At the HSE06 level, Ba5Ga2Al3Sn (P-6m2) shows a formation energy of -0.50 eV/atom.

According to PBEsol+DMFT, the La2ZnRhO6 (010) surface (P2_1/c) (8.5 Å thick film) has a largest lasting moment of a d shell in the paramagnet of 0.769 μB and a largest instantaneous moment of a d shell of 1.399 μB.

According to vdW-DF2, a neutral Sc vacancy in YSc4 (C2/m) (30-atom cell) has a density of states within about 0.4 eV of the Fermi level of 1.867 states/eV per atom.

At the PBEsol level, the Rb4HfTe4 (110) surface (I-42m) (20.9 Å thick film) shows an electron affinity of 1.99 eV.

According to HSE06, Hf2PtNiSi2 (R3m) has a lattice constant a of 4.186 Å, a lattice constant c of 20.50 Å, a density of 10.68 g/cm³, a mean distance to the nearest neighbour of 2.517 Å and a mean distance from Pt to its 8 nearest neighbours of 2.601 Å.

At the HSE12s level, the Ca2Ni3CuSi2 (11-20) surface (P3m1) (4.0 Å thick film) shows a density of states within about 0.2 eV of the Fermi level of 0.468 states/eV per atom.

At the r2SCAN level, the neutral Ag self-interstitial (Ag_i) in Ag3AsO4 (P-1) (32-atom supercell, elemental reference states) shows a formation energy of 1.19 eV.

At the r2SCAN+rVV10 level, Co6ZnCd2Si3 (Cmmm) shows a density of states within about 0.4 eV of the Fermi level of 0.539 states/eV per atom and an energy of mixing from Co2ZnSi and Co2CdSi in the P4/mmm structure of 16.57 meV/atom.

According to HSE06, the (11-20) surface of TiNb3C3 (R3m) (7.7 Å film) (remark: doubtful: it includes the strain energy of another functional's geometry) has a surface energy of 3.32 J/m2.

According to PBEsol, Ir incorporated on the Co sublattice (Ir_Co) (site 5 of 7) in Ru2Co7Cu7 (P3m1) (Ir doping level: 4.76%) has a lattice constant a of 2.536 Å, a lattice constant c of 32.76 Å, a mean distance from the doped site to its 12 nearest neighbours of 2.552 Å and a change in volume per atom of 0.588 %.

At the r2SCAN+rVV10 level, neutral interstitial N (N_i) in Hf2TiPt9 (P4/mmm) (supercell of 24 atoms) shows a density of states within about 0.4 eV of the Fermi level of 0.360 states/eV per atom.

According to DD-r2SCANH, F incorporated on the S sublattice (F_S) (next to 2 Hf) in Sr2HfS4 (Pbam) (1 of 16 replaced) (remark: doubtful) has a net spin moment of the cell of 1 μB.

At the LDA level, a neutral Pd vacancy in Zr2PdSb3 (P-4m2) (24-atom cell, from the pure elements) (remark: doubtful: it includes the strain energy of another functional's geometry) shows a formation energy of 1.27 eV.

At the PBEsol level, LaYBi (P4/nmm) shows a volume of 31.4 Å³/atom.

According to PBEsol, Ba2Cu3NiP8 (P-4m2) has a density of states within about 0.4 eV of the Fermi level of 0.216 states/eV per atom and an energy of mixing from BaNi2P4 and BaCu2P4 in the I4/mmm structure of -14.76 meV/atom.

At the evGW0@r2SCAN level, CsKMgPb (Ama2) shows a calculated widest gap near the Fermi level of 0.292 eV and a calculated gap between filled and empty levels of 0.292 eV.

According to r2SCAN, the TiNb2Ru3 (110) surface (P4/mmm) (6.4 Å thick film) has a work function of 4.50 eV.

At the r2SCAN level, Ta7Si (I4/mmm) shows a density of 15.31 g/cm³, a mean distance to the nearest neighbour of 2.829 Å and a mean distance from Si to its 8 nearest neighbours of 2.831 Å.

At the vdW-DF-cx level, a neutral missing Ba atom (v_Ba) in ordered Ba0.5Sr0.5Mg2 (F-43m) (supercell of 24 atoms) shows a density of states within about 0.4 eV of the Fermi level of 0.825 states/eV per atom.

According to PBEsol, FeRh4Si2 (R-3m) has a density of states within about 0.2 eV of the Fermi level of 0.358 states/eV per atom, a spin polarisation near the Fermi level of -0.29 %, a shear modulus (Hill average) of 92.65 GPa, a Young's modulus (Hill average) of 245.1 GPa, an elastic constant C11 of 356.5 GPa and an elastic constant C12 of 168.0 GPa.

At the HSE12s level, Ti substituting for In (site 2 of 5) in In5AlP2As4 (P3m1) (5% Ti) shows a calculated gap between filled and empty levels of 1.031 eV, a net spin moment of the cell of 1 μB and a largest spin moment on one atom of 0.910 μB.

According to r2SCAN-L, Hf substituting for Ta (3-fold site) in Ba5Ta4O15 (P-3m1) (1 in 4) has a net spin moment of the cell of 1 μB and a largest spin moment on one atom of 0.262 μB.

At the vdW-DF3-opt2 level, the ordered Ba0.75Ca0.25 (11-20) surface (P-6m2) (6.3 Å thick film) (remark: doubtful: a label or description may not fit the structure that was computed) shows a density of states within about 0.2 eV of the Fermi level of 1.787 states/eV per atom.

According to r2SCAN, N incorporated on the C sublattice (N_C) (next to 3 Mo and 3 Ti) in Ti2MoC2Si (P-6m2) (1 of 16 replaced) has a density of states within about 0.4 eV of the Fermi level of 0.399 states/eV per atom.

At the MACE-MPA-0 (machine-learned potential) level, Zn incorporated on the Al sublattice (Zn_Al) in Mo3Co3Al2 (R32) (1 of 8 replaced) shows a substitution energy of 0.86 eV.

At the SCAN+rVV10 level, Cl incorporated on the Te sublattice (Cl_Te) in zinc blende HgTe (1 of 16 replaced) shows a calculated gap between filled and empty levels of 0.000 eV.

According to HSE06, a (110) thin film of Ti3W2Zn (approx. thickness 9 Å, Hf instead of the outermost Ti) has a work function of 4.54 eV.

At the PBEsol level, Pd substituting for Fe in L10 NiFe (P4/mmm) (25% Pd) shows a density of states within about 0.4 eV of the Fermi level of 0.859 states/eV per atom, a spin polarisation near the Fermi level of -58.07 %, a net spin moment of the cell of 11.18 μB and a largest spin moment on one atom of 2.791 μB.

At the rMS-RPBEl level, Mo substituting for Nb in NbCu2 (P6/mmm) (1 in 12) shows a density of states within about 0.4 eV of the Fermi level of 0.373 states/eV per atom.

According to HSE06, neutral interstitial O (O_i) in AgIn4AlSe8 (P-42m) (supercell of 28 atoms) has a calculated widest gap near the Fermi level of 1.335 eV and a calculated gap between filled and empty levels of 1.335 eV.

At the HSE06+D3 level, an ultrathin sheet of CoC4N2H8O4 (C2/m) (2 layers thick) (remark: doubtful: two programs disagree under rVV10) shows a calculated band gap of 4.01 eV.

According to LDA, a neutral missing Cd atom (v_Cd) in cubic perovskite CsCdCl3 (supercell of 40 atoms) has a largest spin moment on one atom of 0.000 μB.